DFT results

Crystal; Space group; Case; Method; Remark; Substitution energy [eV]
TiRhCu2 intermetallic; I4/mmm; Zr(Ti) defect, 1 in 9; r²SCAN; -; -0.02
scandium copper hafnium selenide (ScCuHfSe4); Imma; Ag(Cu) defect, 1 in 4; GGA-PBEsol; -; 0.25
barium lanthanum ruthenium oxide (Ba2LaRuO6); R-3; Y(Ba) defect, 1 in 6; PET-OMat-S (machine-learned potential); not the ground state; -1.25
Cu5Sn intermetallic; F-43m; Zn(Sn) defect, 1 in 4; r²SCAN; -; 0.15
ScAl2B3N6; Cm; Ge substituting for Al (site 2 of 2), 1 in 6; r2SCAN+rVV10; -; 4.38
TiNiSi; P-62m; Ga substituting for Si (next to 3 Ni and 6 Ti), 1 in 9; LDA; doubtful: it includes the strain energy of another functional's geometry; 1.14
tin bismuth selenide (Sn5BiSe6); C2/m; In(Sn) defect (site 3 of 3), 1 in 20; PET-OMat-S (machine-learned potential); -; -0.46
manganese mononitride (MnN); Fm-3m; Se(N) defect, 1 in 16; r²SCAN; "not the ground state; doubtful: it includes the strain energy of another functional's geometry"; 3.55
Hf6Fe5Rh intermetallic; C2/m; Zr(Hf) defect (next to 6 Fe, 6 Hf and 2 Rh), 1 in 12; GGA-PBEsol; -; 0.21
Ti2WAgAl8 intermetallic; P4mm; Cd(Al) defect (next to 8 Al and 4 W), 1 in 16; PET-OMat-S (machine-learned potential); -; 0.84
HgTeSe2; -; S substituting for Se in a sheet, 1 in 24; r²SCAN; -; 0.07
D022 Pd3In; -; Tl(In) defect, 1 in 8; r²SCAN; -; 1.01
PtNi3 intermetallic; P63/mmc; Co(Ni) defect, 1 in 18; SevenNet-l3i5 (machine-learned potential); -; 0.14
Sr2Fe3O3S2; Pbam; Bi(S) defect, 1 in 8; GGA-PBEsol; -; 3.02
scandium zirconium sulfide (Sc2ZrS3); P63/mmc; Ti(Zr) defect, 1 in 6; PET-OMat-S (machine-learned potential); -; 0.54
Ga8P2As5Sb; Pm; Zn(Ga) defect (site 5 of 8), 1 in 16; HSE; doubtful: it includes the strain energy of another functional's geometry; 0.83